Calculated properties

Formula, Symmetry, Theory, ΔHf [eV/atom]
tetragonal GaAl4N2P3, No. 119, GGA-PBEsol, -0.6